Relaxed structures from a DFT study of the aqueous cleavage of the Si-O bond of Si(C(CH3)3)(OH)2-OSiH3 (a cluster model of a low-k film or a silane's monolayer) by acid hydrolysis with H3O⁺; 3 further explicit waters

They can include metastable forms and fragments. Learned potentials proposed many of the starting structures.

The reactants' complex (4 C, 23 H, 7 O and 2 Si atoms, charge +1, singlet), relaxed in B3LYP-D4 in a continuum of water:
36
pbc="F F F"
C -1.613 -1.138 -1.734
C -0.67 0.05 -2.017
C -1.477 1.216 -2.63
C 0.435 -0.387 -3.002
Si 0.121 0.623 -0.422
O 0.997 -0.515 0.373
O -1.03 1.114 0.681
O 1.143 1.861 -0.7
Si 2.633 2.531 -0.507
O -1.504 -1.742 3.413
O -0.622 0.627 3.223
O 1.898 0.274 2.884
O -0.141 -2.805 1.276
H -1.069 -2.003 -1.323
H -2.094 -1.465 -2.673
H -2.413 -0.869 -1.026
H -2.283 1.556 -1.959
H -1.947 0.89 -3.573
H -0.835 2.082 -2.858
H -0.021 -0.719 -3.951
H 1.027 -1.227 -2.604
H 1.126 0.438 -3.233
H 0.576 -1.369 0.648
H -1.719 1.742 0.412
H 2.966 2.622 0.936
H 3.653 1.701 -1.193
H 2.605 3.886 -1.102
H -0.868 0.88 2.277
H -1.032 -2.22 2.687
H -0.991 -0.337 3.359
H 0.403 0.541 3.201
H -1.259 -2.197 4.234
H 1.782 -0.025 1.952
H 2.418 1.091 2.829
H 0.52 -3.478 1.505
H -0.715 -3.23 0.618

The products' complex (4 C, 23 H, 7 O and 2 Si atoms, charge +1, singlet), relaxed in B3LYP-D4 in a continuum of water:
36
pbc="F F F"
C 0.363 2.043 2.006
C -0.391 2.329 0.688
C -1.765 2.958 1.008
C 0.436 3.302 -0.178
Si -0.638 0.718 -0.229
O -1.375 1.02 -1.659
O 0.76 -0.096 -0.548
O 0.692 -2.318 -2.081
Si 0.361 -2.22 -3.705
O -0.259 -2.418 1.707
O -0.201 -4.045 -0.208
O 2.067 -1.19 1.608
O -1.519 -0.379 0.671
H 0.504 2.984 2.564
H 1.36 1.612 1.823
H -0.194 1.349 2.656
H -1.622 3.899 1.567
H -2.387 2.295 1.631
H -2.33 3.195 0.092
H -0.076 3.547 -1.122
H 1.427 2.888 -0.425
H 0.596 4.246 0.372
H -1.654 0.29 -2.233
H 1.312 -0.409 0.209
H 0.135 -3.608 -4.162
H 1.5 -1.62 -4.444
H -0.852 -1.396 -3.94
H -0.227 -3.136 0.938
H 2.288 -0.584 2.334
H -0.826 -1.656 1.358
H 0.752 -1.48 -1.551
H 0.439 -4.763 -0.08
H 0.669 -2.033 1.778
H 2.867 -1.718 1.451
H 0.151 -3.495 -0.957
H -2.366 -0.112 1.063

An intermediate (4 C, 23 H, 7 O and 2 Si atoms, charge +1, singlet), relaxed in B3LYP-D4 in a continuum of water:
36
pbc="F F F"
C 2.189 0.978 -0.12
C 0.933 0.512 -0.89
C 0.279 1.718 -1.599
C 1.385 -0.484 -1.976
Si -0.306 -0.226 0.35
O -1.916 -0.143 -0.025
O 0.283 -0.939 1.725
O -0.349 -1.995 -0.317
Si 0.424 -3.343 0.366
O -2.879 2.393 0.782
O -1.736 -2.482 -2.406
O -0.451 1.475 1.326
O 0.725 1.019 3.675
H 2.697 0.133 0.371
H 2.908 1.434 -0.823
H 1.955 1.728 0.649
H 0.999 2.168 -2.306
H -0.028 2.504 -0.894
H -0.607 1.414 -2.178
H 1.907 -1.355 -1.552
H 2.089 0.02 -2.661
H 0.543 -0.852 -2.58
H -2.392 0.692 0.149
H 0.534 -0.392 2.495
H -0.248 -3.759 1.612
H 1.852 -3.045 0.574
H 0.266 -4.395 -0.664
H -0.099 1.505 2.252
H -2.977 3.168 0.206
H -3.567 2.48 1.461
H -2.647 -2.16 -2.305
H -1.388 -2.01 -3.181
H -1.314 1.962 1.274
H -0.906 -2.155 -1.166
H 0.248 1.025 4.521
H 1.594 1.41 3.858
